Crystal; Space group; Case; Theory; IP [eV]
SiSbH; P-3m1, No. 164; (0001) surface; r2SCAN+D4; 5.57
LiSbS2; C2/m, No. 12; (001) surface; r2SCAN+D4; 5.65